{"formula": "monoclinic GaKCl2Br2", "sg": "C2/m, no. 12", "xc": "rev-vdW-DF2", "volume [Å3/atom]": 27.1}
{"formula": "spinel CdCr2S4", "sg": "Fd-3m", "case": "+2.25% biaxial strain in the (001) plane, other dimensions held", "xc": "GGA-PBE", "electron band mass [m0]": 0.24}